Q: What does r2SCAN-D4//ωB97X-D3(BJ) give for the gas-phase dissociative ionization e⁻ + Se(CF3)Cl → SeCl⁺ + CF3 + 2 e⁻ (remark: not checked against measurements)?
A: The Eth (thermochemical, 0 K) is 11.61 eV.

Task: estimate the CCSD(T)//ωB97X-D3(BJ) result for the Cl⁻ + MnCl⁺ ion-pair channel of gas-phase MnCl2 under electron impact (remark: not checked against measurements).
Answer: Eth (thermochemical, 0 K) 8.87 eV

Task: estimate the CCSD(T)//ωB97X-D3(BJ) result for the gas-phase dissociative electron attachment e⁻ + AlH2(OEt) → AlH2 + OEt⁻ (remark: not checked against measurements).
Answer: Eth (thermochemical, 0 K) 3.36 eV

Q: What does ωB97M-V//ωB97X-D3(BJ) give for the gas-phase dissociative electron attachment e⁻ + GaH2(NEt2) → GaH2 + NEt2⁻ (remark: not checked against measurements)?
A: The Eth (thermochemical, 0 K) is 2.69 eV.

Task: estimate the CCSD(T)//ωB97X-D3(BJ) result for the gas-phase dissociative ionization e⁻ + AlCl(NMe2) → AlCl + NMe2⁺ + 2 e⁻ (remark: not checked against measurements; a ground state's spin is unsure; the ion is taken intact, though it has a lower isomer).
Answer: Eth (thermochemical, 0 K) 10.87 eV

Q: What does ωB97M-V//ωB97X-D3(BJ) give for dissociative electron attachment to gas-phase IrBr(CO)2 yielding Ir(CO)2⁻ + Br (remark: not checked against measurements)?
A: The Eth (thermochemical, 0 K) is 1.54 eV.

Task: estimate the CCSD(T)//ωB97X-D3(BJ) result for the gas-phase electron-impact dissociative ionization CF3NO + e⁻ → O⁺ + CF3N + 2e⁻ (parent molecule: trifluoronitrosomethane).
Answer: Eth (thermochemical, 0 K) 18.51 eV

Task: estimate the PBE0-D3(BJ)//ωB97X-D3(BJ) result for the dissociation of an isolated CF3CH2CH3 molecule into CH3CHCF3 and H⁻ upon capture of a free electron (parent molecule: 1,1,1-trifluoropropane) (remark: not checked against measurements).
Answer: Eth (thermochemical, 0 K) 3.52 eV

Q: What does B2GP-PLYP-D3(BJ)//ωB97X-D3(BJ) give for dissociative electron attachment to gas-phase CH2I yielding CHI⁻ + H (remark: not checked against measurements)?
A: The Eth (thermochemical, 0 K) is 2.73 eV.

Q: What does PBE0-D3(BJ)//ωB97X-D3(BJ) give for the gas-phase dissociative ionization e⁻ + PhOMe → Ph + OCH3⁺ (rearranged) + 2 e⁻ (parent molecule: anisole)?
A: The Eth (thermochemical, 0 K) is 11.52 eV.

Task: estimate the PBE0-D3(BJ)//ωB97X-D3(BJ) result for the gas-phase dissociative ionization e⁻ + GaMe2(NiPr2) → GaMe2 + NiPr2⁺ (rearranged) + 2 e⁻ (remark: not checked against measurements).
Answer: Eth (thermochemical, 0 K) 8.35 eV

Q: What does PBE0-D3(BJ)//ωB97X-D3(BJ) give for dissociative electron attachment to gas-phase RhH(PF3)3 yielding Rh(PF3)3⁻ + H (remark: not checked against measurements)?
A: The Eth (thermochemical, 0 K) is -0.07 eV.